First-principles data

compound	space group	system	theory	net spin moment [μB per atom]	lab value
CrMnO4	Cmcm	-	PBE+U	0.83	Mn0.5Cr0.5O2 (alloy, orthorhombically distorted rutile, CaCl2 type, Pnnm): saturation moment per atom 0.107 μB
CoNi2Pt	P2/m	-	LDA	0.80	-
In$_2$V$_2$O$_3$S$_3$	C2	(001) in-plane biaxial strain of +1.6%	HSE06	0.40	-
Cu$_2$CoSnS$_4$	Fmm2	+2% strain applied along the [010] axis	PBEsol	0.00	-
MgMnCr$_4$O$_8$	I-4m2	-	PBE+U	0.36	-
MoTiTe$_4$	P4/mmm	(001) in-plane biaxial strain of -0.75%	vdW-DF-cx	0.34	-
CoCl$_2$	-	atomically thin sheet, uniaxial ε = +4% along the shortest lattice translation	HSE06	1.00	-
Eu$_5$Mn$_2$C$_6$	R-3m	-	PBE+U	2.32	-
Eu$_2$STe	P4/mmm	-	PW91	3.49	-
Nb$_2$Co$_3$Ag	R-3m	-	PBE	0.81	-
FePtB	Fmmm	-	r²SCAN	0.93	-
MnFeAs	P-62m	(10-10) in-plane biaxial strain of +1.5%	PBE	1.48	-